First-principles data

With rev-vdW-DF2, we obtain for WF2 adsorbed on W(110) a minimum W-W bond length between adsorbate and surface of 2.52 Å, a smallest bond length between F of the adsorbate and W of the surface of 2.33 Å and a W–F bond length in the adsorbate of 1.96 Å.

With rev-vdW-DF2, we obtain for W((CH3)3CN)2 adsorbed on Si-terminated tetragonal WSi2(112) a minimum W-W bond length between adsorbate and surface of 2.48 Å, a smallest bond length between W of the adsorbate and Si of the surface of 2.52 Å, a smallest bond length between N of the adsorbate and Si of the surface of 1.79 Å, a max. C-C bond length (adsorbate) of 1.54 Å, a length of the longest W-N bond within the adsorbed species of 1.95 Å and a C–N bond length in the adsorbate of 1.48 Å.